Within PET-OMAD-S+D3(BJ) (machine-learned potential), BiSb₃SeTe₅ in Cm (remark: without LO-TO splitting) is found to have a top zone-centre optical mode of 166 1/cm.

CaThI₆ in C2/m was studied in MACE-MPA-0+D3(BJ) (machine-learned potential) (remark: without LO-TO splitting), where its top zone-centre optical mode equals 192 1/cm.

Rb₃O₄F in I4/mmm was studied in SevenNet-l3i5 (machine-learned potential) (remark: without LO-TO splitting), where its top zone-centre optical mode equals 1158 1/cm.

Within SevenNet-l3i5 (machine-learned potential), Co₃Ni in R-3m (remark: without LO-TO splitting) is found to have a top zone-centre optical mode of 281 1/cm.